DFT results

| formula | system | method | remark | relative energy with respect to the wurtzite phase [meV per formula unit] |
|---|---|---|---|---|
| zb-AlN:Ca,Si with Ca on 8.33% and Si on 8.33% of cation sites | zero external stress, random alloy modelled by one Al40Ca4Si4N48 SQS | LDA | not checked against measurements | 27.1 |